DFT results

crystal, symmetry, functional, rigidity modulus [GPa], elastic modulus (E) [GPa], negative ratio of transverse to axial strain, density ρ [g/cm³], bulk modulus of elasticity [GPa], universal anisotropy index A^U, experiment
tetragonal Ti3Se, I-4, r²SCAN, 62.9, 164, 0.30, 5.69, 136, 0.15, -
monoclinic C16H12N2O5Zn, P21, r²SCAN+rVV10, 5.3, 14.2, 0.33, 1.79, 11.9, 7.4, -
RbMgCl3, P63/mmc, r²SCAN+rVV10, 16.9, 42.5, 0.26, 2.84, 28.9, 0.17, "RbMgCl3 (6H, P63/mmc): density = 2.77 g/cm³ (single crystal)"
orthorhombic Ag5PdCa6, Cmmm, r²SCAN, 17.1, 45.3, 0.32, 5.02, 42.5, 0.24, -